Computed values

According to SCAN, ordered Sn0.5Si2.5Ge2C (#8) has a N(E) within ~0.4 eV of E_F of 0.046 states/eV per atom. According to WC, BaMoP2O8 (C2/m) (remark: doubtful) has a N(E) within ~0.4 eV of E_F of 0.241 states/eV per atom and a DOS spin polarization near E_F of 99.61 %. At the SCAN level, IrPt3Si4 (#8) shows a N(E) within ~0.4 eV of E_F of 0.215 states/eV per atom. According to PBE+D3(BJ), SbBr4 (Imma) (on the lattice of SbI4) has a N(E) within ~0.4 eV of E_F of 0.610 states/eV per atom. According to optB88-vdW, ordered SnS0.25Se1.75 (#156) (remark: doubtful) has a N(E) within ~0.4 eV of E_F of 0.455 states/eV per atom. According to revTPSS, ordered Sn0.25Ge0.5Si0.25 (#8) (25% unlike-species pairs, R3m ordering) has a N(E) within ~0.4 eV of E_F of 0.062 states/eV per atom. At the PBEsol level, WSiC2 (#8) (remark: doubtful: the average over energy may be far from the value at the Fermi level itself, and can even change the other way) shows a N(E) within ~0.4 eV of E_F of 0.344 states/eV per atom. At the LDA level, PdCrOSe (#6) ([001] axis strained uniaxially by +1.6%) shows a N(E) within ~0.4 eV of E_F of 0.659 states/eV per atom, a largest single-site spin moment (m_max) of 1.699 Bohr magnetons, a ΔE vs. the undeformed cell of 2.044 meV atom⁻¹ and an applied uniaxial stress (σ > 0 for tension) of 3.264 GPa.